Formula	Symmetry	System	Method	Result
AgAuMo16	C2/m	+1.6% uniaxial strain along [100], other dimensions held	r²SCAN	mean distance to the nearest neighbour 2.674 Å; shortest distance from Ag to its first shell of neighbours 2.838 Å; longest distance from Ag to its first shell of neighbours 3.238 Å
C13H6Cl2N3O2	P21/c	-4.5% biaxial strain in the (001) plane, other dimensions held	HSE06+D3	mean distance to the nearest neighbour 1.205 Å; shortest distance from N to its first shell of neighbours 1.039 Å; longest distance from N to its first shell of neighbours 1.156 Å
NiHgC6N6	Fm-3m	on the lattice of NiZnC6N6	PBEsol	mean distance to the nearest neighbour 1.271 Å; mean distance from the Hg site to its 6 nearest neighbours 2.190 Å
MoNbO5	P4/n	on the lattice of VMoO5	r²SCAN	mean distance to the nearest neighbour 1.786 Å; mean distance from the Nb site to its first shell of neighbours 1.774 Å
BaBe2F8Na2	R-3m	on the lattice of Na2SrBe2F8	HSE06	mean distance to the nearest neighbour 1.753 Å; mean distance from the Ba site to its 6 nearest neighbours 2.557 Å
Ca2FeHfO6	Fm-3m	on the lattice of Ba2HfFeO6	PBEsol	mean distance to the nearest neighbour 2.105 Å; mean distance from the Ca site to its 12 nearest neighbours 2.815 Å
Hg2U	P6/mmm	+3.6% biaxial strain in the (0001) plane, other dimensions held	PBEsol	mean distance to the nearest neighbour 2.957 Å; shortest distance from U to its first shell of neighbours 2.957 Å; longest distance from U to its first shell of neighbours 3.369 Å
Co3Mn4Ni	Amm2	on the lattice of Ti4Co3Ni	PBEsol	mean distance to the nearest neighbour 2.490 Å; mean distance from the Mn site to its first shell of neighbours 2.583 Å
Ru3V	P63/mmc	+3.6% shear strain between [0001] and [11-20]	r²SCAN	mean distance to the nearest neighbour 2.569 Å; shortest distance from Ru to its first shell of neighbours 2.558 Å; longest distance from Ru to its first shell of neighbours 2.757 Å
W2Fe3As	P63/mmc	on the lattice of W2Fe3P	PBEsol	mean distance to the nearest neighbour 2.398 Å; mean distance from the As site to its 6 nearest neighbours 2.306 Å
CaP2RhTi	I-4m2	on the lattice of CaMnRhP2	PBEsol	mean distance to the nearest neighbour 2.435 Å; mean distance from the Ti site to its 4 nearest neighbours 2.357 Å
ordered Zn0.2Hg0.8Se0.4Te0.6	I-4m2	on the lattice of CdHg4Se2Te3	PBEsol	mean distance to the nearest neighbour 2.720 Å; mean distance from the Zn site to its 4 nearest neighbours 2.687 Å